First-principles data

We ran r2SCAN meta-GGA on S at a vacancy trap on the Ir sublattice of IrSi (Pnma) (S adjacent to 4 Si and 1 Ir) and found that its energy quantum of the softest of the three localised sulfur vibrations with the host held fixed is 33 meV, its second-lowest of the three local vibrational mode energies of S (host atoms fixed) is 43 meV and its highest of the three localised-mode energies of sulfur (frozen host) is 43 meV.
When interstitial sulfur diffusion in Co (P63/mmc) (FM, rate-limiting transition state for 2D diffusion within the (001) plane, S with 6 Co nearest neighbours, host Co displaced from ideal sites) is calculated with RPBE, the lower vibrational energy ħω of S perpendicular to the migration path (host atoms fixed) is 35 meV and the ħω of S (stiffer of two modes perpendicular to the path, fixed host) is 70 meV.